reaction of Al(N(CH3)2)3* with TaBr5* to form Al(N(CH3)2)3Br* and TaBr4* on Al-terminated Al3Ta(110) by rev-vdW-DF2 → Ta-Br distance in the transition state (breaking bond) 3.04 Å, Al-Br distance in the transition state (forming bond) 2.88 Å, magnitude of the transition state's imaginary frequency (rigid slab) 68 cm-1, net Bader charge on the adsorbate in the transition state -2.37 e, zero-point correction to the forward barrier 0.02 eV